With DFT-PBEsol, we obtain for Fe5HfS6 in P-31m (remark: not the ground state) a volume of 13 Å³ per atom.
With DFT-r2SCAN, we obtain for MoW4Nb in C2/m (under uniaxial strain of +1.5% in the [010] direction) a volume of 16 Å³ per atom.